Simulation summary

Crystal, Space group, Case, Functional, Result
PtCu3, R-3m, using the PtNi3 cell parameters, SOGGA, N(E) within ~0.2 eV of E_F 0.322 states/eV per atom; average v_F 8.828 10⁵ m/s
hcp Al, -, under uniaxial strain of +0.8% in the [0001] direction, DFT-r2SCAN, N(E) within ~0.2 eV of E_F 0.386 states/eV per atom; average v_F 15.38 10⁵ m/s; strain energy E_s 0.947 meV atom⁻¹; σ_uniaxial (tensile > 0) 1.676 GPa
ZrPt2SSe5, P3m1, +0.75% uniaxial strain along [0001], LDA+SOC, N(E) within ~0.2 eV of E_F 0.150 states/eV per atom
Y3Ag2Al, P4/mmm, -, rev-vdW-DF2, N(E) within ~0.2 eV of E_F 0.650 states/eV per atom
MoPt8, I4/mmm, -, DFT-HSE06, N(E) within ~0.2 eV of E_F 0.715 states/eV per atom
TaAgAl, P4/nmm, -, WC, N(E) within ~0.2 eV of E_F 0.486 states/eV per atom
Ta2Tl, I4/mmm, -, DFT-HSE06, N(E) within ~0.2 eV of E_F 0.498 states/eV per atom; average v_F 5.518 10⁵ m/s
Al2B3As3Sb2, Imm2, -, DFT-PBEsol, N(E) within ~0.2 eV of E_F 0.219 states/eV per atom
Mg3In, P63/mmc, -, r2SCAN+SOC, N(E) within ~0.2 eV of E_F 0.408 states/eV per atom
WPd2Ag, P4/mmm, +0.75% (001) biaxial strain, TPSS, N(E) within ~0.2 eV of E_F 0.463 states/eV per atom; average v_F 5.573 10⁵ m/s
TaRe2MoP4, P3m1, -, LDA (VWN), N(E) within ~0.2 eV of E_F 0.547 states/eV per atom
YZnGa5, P4/mmm, -, DFT-HSE06, N(E) within ~0.2 eV of E_F 0.262 states/eV per atom